Computed values

monoclinic In₃AsP₂ (Cc)
functional: HSE
volume per atom: 27 A^3/atom

Mg4ZnS5 (R3m)
functional: r²SCAN
volume per atom: 22 A^3/atom

tetragonal RbNaO (P4/nmm)
functional: r2SCAN+rVV10
volume per atom: 17 A^3/atom

monoclinic Lu₅SbTe₅ (C2/m)
functional: r²SCAN
volume per atom: 30 A^3/atom